DFT results

rhombohedral B₄C, V(B)⁰ center (next to 6 B), in the carbon-rich limit, using a cell of 60 atoms by DFT-PBEsol -> formation energy 5.30 eV
Ru2FeSn [Fm-3m], neutral Sn vacancy, 32-atom cell, from the pure elements by MACE-MPA-0 (machine-learned potential) -> formation energy 2.99 eV
CdSeTeZn [R3m], Zn(Te)⁰ center, 28-atom cell, μi = μi(pure element) by DFT-PBE -> formation energy 3.53 eV
Ge₃O₈Si [C2/m], Hᵢ⁰ center, 36-atom cell, μi = μi(pure element) by r²SCAN+rVV10 (remark: doubtful: it includes the strain energy of another functional's geometry) -> formation energy 2.87 eV
MoS₈Ta₂W [Pmm2], V(S)⁰ center (site 2 of 4), 24-atom cell, μi = μi(pure element) by PBE+D3(BJ) -> formation energy 3.13 eV
SnPS3 [Pc], neutral S vacancy (site 1 of 6), 40-atom cell, from the pure elements by DFT (r2SCAN) -> formation energy 1.25 eV
Ga2Al2SiO8 [C2/m], neutral O vacancy (next to 1 Al and 2 Si), 39-atom cell, from the pure elements by optB88-vdW (remark: doubtful: it includes the strain energy of another functional's geometry) -> formation energy 6.19 eV
NbS₂Se₂W [P6̄m2], V(S)⁰ center, 24-atom cell, μi = μi(pure element) by PBE+D3(BJ) -> formation energy 3.95 eV
Si₉Sn [Cm], V(Si)⁰ center (site 6 of 9), in the silicon-rich limit, using a cell of 30 atoms by revTPSS (remark: doubtful: it includes the strain energy of another functional's geometry) -> formation energy 3.16 eV
TaTiB4 [P6/mmm], neutral Ta vacancy, 24-atom cell, from the pure elements by DFT-PBEsol -> formation energy 2.88 eV
NiP₄Si₃ [I4̄2m], Pᵢ⁰ center, 32-atom cell, μi = μi(pure element) by MACE-MPA-0 (machine-learned potential) -> formation energy 2.30 eV
In₃P₂Sb [P2], V(P)⁰ center (site 2 of 3), 24-atom cell, μi = μi(pure element) by PET-OMat-S (machine-learned potential) -> formation energy 1.76 eV